First-principles data

Q: What does DFT-LDA give for TlCrF6 (space group R-3, No. 148)?
A: The magnetization M is 0.38 μ_B/atom.

Q: What does r2SCAN meta-GGA give for FeSiAl (space group I4mm, No. 107)?
A: The E_form is -0.23 eV per atom.

Q: What does GGA-PBEsol give for rubidium orthosilicate (space group P-1, No. 2) (ε_[100] = -2%, uniaxial)?
A: The E(ε) − E(0) is 1.124 meV/atom and the σ (uniaxial, tension positive) is -0.779 GPa.

Q: What does r2SCAN meta-GGA give for WMg6 (space group Fm-3m, No. 225)?
A: The E_form is 0.36 eV per atom.

Task: estimate the r2SCAN meta-GGA result for CuAl2-type iron digermanide.
Answer: N(E) within ~0.2 eV of E_F 0.392 states/eV per atom, electron spin polarization in an energy window around E_F -9.76 % and largest on-site spin moment 2.006 μB
In experiments on it, the ordered moment is 1 μB (for Fe, 4.2 K, approximate).

Q: What does GGA-PBEsol give for LiZrRhGe (space group F-43m, No. 216)?
A: The cell volume per atom is 14.8 A^3/atom.

Q: What does LAK give for wolframite-type gallium tantalate?
A: The median of the optical transition energies is 9.082 eV.

Q: What does GGA-PBEsol give for TiNb2NiSi4 (space group Pm) (on the lattice of TiW2NiSi4)?
A: The mean nearest-neighbour distance is 2.426 Å and the average distance from the Nb site to the atoms in its nearest-neighbour shell is 2.770 Å.

Q: What does PBEsol+DMFT give for C6H12N2PdS4 (space group P-1, No. 2) (-3% biaxial strain parallel to (100))?
A: The largest persistent d-electron local moment in the paramagnet is 0.000 μB and the largest unscreened (instantaneous) d-shell local moment is 0.800 μB.

Task: estimate the GGA-PBEsol result for B2 TiRu (space group Pm-3m) (-1% uniaxial strain along [111]).
Answer: N(E) within ~0.2 eV of E_F 0.262 states/eV per atom, average band velocity magnitude at E_F 6.931 10⁵ m/s, E(ε) − E(0) 1.184 meV/atom and σ (uniaxial, tension positive) -2.534 GPa

Task: estimate the TPSS result for Mg4GaSn5 (space group P4/mmm, No. 123).
Answer: N(E) within ~0.2 eV of E_F 0.421 states/eV per atom

Task: estimate the GAM result for NbFe4Co (space group F-43m, No. 216).
Answer: magnetization M 1.82 μ_B/atom

Task: estimate the GGA-PBEsol result for Ca2Cu3Ga (space group R-3m, No. 166) (remark: without LO-TO splitting).
Answer: top zone-centre optical mode 219 cm⁻¹

Q: What does GGA-PBEsol give for CuS2O7 (space group P-1, No. 2)?
A: The cell volume per atom is 13.7 A^3/atom.

Task: estimate the GGA-PBEsol result for Ba3ScMn2O9 (space group P-3m1, No. 164).
Answer: magnetization M 0.00 μ_B/atom

Task: estimate the DFT-LDA result for AgZnGaS3 (space group Cm, No. 8).
Answer: calculated lowest direct band-gap energy E_dir 0.636 eV